We ran PET-OMat-S (machine-learned potential) on tetragonal Ag₂K₂SeTe (P4mm) (+2% biaxial strain in (001), no Poisson relaxation) and found that its strain energy is 3.825 meV atom⁻¹ and its mean in-plane stress σ_∥ (positive = tensile) is 0.996 GPa.
We ran Tersoff (force field) on trigonal Ge₃Si (P3m1) (shear strain of +5.4% between the [1-100] and [0001] directions) and found that its strain energy is 10.32 meV atom⁻¹ and its σ_shear is 2.752 GPa.
We ran MACE-MPA-0 (machine-learned potential) on orthorhombic VBaO₂S (Pmm2) (uniaxial strain ∥ [010]: +2.25%, transverse dimensions constant) (remark: doubtful: it relaxed to a cell whose proportions differ from the given one's by over 8%) and found that its strain energy is 3.834 meV atom⁻¹ and its axial stress under uniaxial loading (tensile positive) is 2.797 GPa.
We ran r2SCAN meta-GGA on TaAs (I41md) (+3% biaxial strain in the (110) plane) and found that its strain energy is 37.64 meV atom⁻¹ and its mean in-plane stress σ_∥ (positive = tensile) is 10.86 GPa.
When cubic PbAuYMg (F-43m) ((001) in-plane biaxial strain of -1%) is calculated with GGA-PBE (remark: doubtful), the strain energy is 0.372 meV atom⁻¹.
We ran PET-OMat-S (machine-learned potential) on monoclinic TaScO₄ (P2₁/c) ((001) in-plane biaxial strain of -2.4%) and found that its strain energy is 12.79 meV atom⁻¹ and its mean in-plane stress σ_∥ (positive = tensile) is -7.048 GPa.
We ran EAM (force field) on rhombohedral Al₆Ni (R-3m) (-3.6% biaxial strain in (0001), no Poisson relaxation) and found that its strain energy is 28.74 meV atom⁻¹ and its mean in-plane stress σ_∥ (positive = tensile) is -9.728 GPa.
When trigonal InAgPCl (P3m1) ((10-10) in-plane biaxial strain of +4.5%) is calculated with revPBE, the strain energy is 21.50 meV atom⁻¹ and the mean in-plane stress σ_∥ (positive = tensile) is 2.330 GPa.
When orthorhombic MoW₆ (Fmmm) (uniaxial strain ∥ [010]: +1.5%, transverse dimensions constant) is calculated with EAM (force field), the strain energy is 5.528 meV atom⁻¹ and the axial stress under uniaxial loading (tensile positive) is 7.346 GPa.
We ran SevenNet-l3i5 (machine-learned potential) on a 2D sheet of Ge₂SbAlS₅ (biaxial strain ε_∥ = +1.6%) and found that its strain energy is 2.316 meV atom⁻¹ and its mean in-plane stress (σ_xx + σ_yy)/2 (negative in compression) is 1.795 N/m.
We ran GGA-PBEsol on rutile TiO2 (P42/mnm) (+3.6% biaxial strain in the (001) plane, other dimensions held) and found that its strain energy is 33.33 meV atom⁻¹ and its mean in-plane stress σ_∥ (positive = tensile) is 13.31 GPa.
We ran GGA-PBE on rhombohedral Au₃K₃Sb₂ (R-3m) (-0.75% axial strain in the [0001] direction) and found that its strain energy is 0.185 meV atom⁻¹ and its axial stress under uniaxial loading (tensile positive) is -0.236 GPa.